DFT results

[r²SCAN] trigonal Hg₂Sc₆N₃S₂ in P3̄m1, trigonal: G-modulus = 64 GPa, E = 163 GPa
[r2SCAN+rVV10] tetragonal NaTa₄Sb₂ in I4/mmm, tetragonal: G-modulus = 36 GPa, E = 96 GPa